First-principles data

formula, space group, method, m_spin(Pd) [Bohr magnetons]
Pd, Fm-3m, RPBE, 0.31